compound, space group, system, method, result
NbSb2, "C2/m, no. 12", -2.4% biaxial strain in the (010) plane, DFT (r2SCAN), distance from antimony to the furthest atom in its first coordination sphere 3.025 angstrom; strain component in the direction normal to (010) 1.959 %
GaIn3Sb4, "Amm2, no. 38", -, DFT (PBEsol), distance from antimony to the furthest atom in its first coordination sphere 2.836 angstrom
Ag3Sb, Pmmn, +2% biaxial strain in the (010) plane, DFT (PBEsol), distance from antimony to the furthest atom in its first coordination sphere 3.088 angstrom; strain component in the direction normal to (010) -2.033 %
SrZrZn4Sb4, "P2/m, no. 10", +1.5% biaxial strain in the (001) plane, DFT (PBEsol), distance from antimony to the furthest atom in its first coordination sphere 3.157 angstrom